Simulation summary

formula  case  theory  remark  energy of the +1/0 transition level relative to the valence-band edge of In₀.₅Ga₀.₅As [eV]  energy of the 0/-1 transition level relative to the valence-band edge of In₀.₅Ga₀.₅As [eV]  energy of the 0/-2 transition level relative to the valence-band edge of In₀.₅Ga₀.₅As [eV]  energy of the -1/-2 transition level relative to the valence-band edge of In₀.₅Ga₀.₅As [eV]
an O vacancy near the interface of Al2O3 on cation-terminated In0.5Ga0.5As(001)  0.8 Å into the amorphous Al2O3 from interface 2, the lower cation-terminated (001) face of In0.5Ga0.5As against Al2O3, at a site bonded to 1 Al + 1 Ga + 1 In  HISS  one site in one model; one charge is only metastable; includes a wider rearrangement of the stack; the same calculation in HSE06 missed its lab check  -0.07  1.16  1.18  1.20